Task: estimate the GGA-PBEsol result for an ordered HgS<sub>0.5</sub>Se<sub>0.5</sub>(11-20) slab in P3m1, #156 (6.4 Å film).
Answer: mean distance to the nearest neighbour 2.509 Å, distance between the film's outermost nuclei 4.645 Å and shortest distance between two atoms 2.437 Å

Q: What does HSE06@PBE give for a ferroelectric orthorhombic HfO<sub>2</sub>(0 1 0) slab (15.0 Å film)?
A: The electron affinity is 2.84 eV.
In the lab, HfO2 (phase not stated) shows an electron affinity of 2.7 eV.